Simulation summary

Cd2HgSeTe2 (space group Cm) (+1.12% [001]/[010] shear strain) was studied in DFT-r2SCAN, where its lowest optical phonon at the zone centre (negative if imaginary) equals 25.38 cm⁻¹.